Calculated properties

| crystal | symmetry | case | theory | result |
|---|---|---|---|---|
| Cu3Au2Sn | C2/m | biaxially strained by -3% in the (010) plane | r²SCAN | longest distance from Au to its first shell of neighbours 3.143 Å |
| BaSbAsO6 | P312 | at 4 GPa | TPSS | volume 14.5 Å³/atom |